Computed values

ZnPbP8 (P4/nmm), temperature: 600, doping: 19 / a constant relaxation time in r2SCAN with spin-orbit coupling / thermopower at n = 10¹⁹ cm⁻³ and T = 600 K within the constant scattering time approximation -157 uV/K / Seebeck coefficient at 600 K and a hole concentration of 10¹⁹ cm⁻³ in the constant relaxation time approximation 181 uV/K
Pb5Bi4Sn2Te11Se2 (P-1), temperature: 600, bands: hse06, doping: 19 / Boltzmann transport at a constant relaxation time (r2SCAN's bands fitted to HSE06's, with spin-orbit coupling) / thermopower at n = 10¹⁹ cm⁻³ and T = 600 K within the constant scattering time approximation -318 uV/K / electron conductivity effective mass at 600 K and a carrier concentration of 10¹⁹ cm⁻³ 0.29 mₑ / N_v*K* (n-type, 10¹⁹ cm⁻³, 600 K) 4.9 / maximum n-type power factor at 600 K (τ = 10 fs) 29.7 μW/(cm K²) / peak thermoelectric power factor (PF) for electrons along the most favorable axis at 600 K with a constant relaxation time of 10 fs 34.1 μW/(cm K²) / n-type power factor anisotropy at 600 K (best-axis peak over worst-axis value at the same doping) 1.6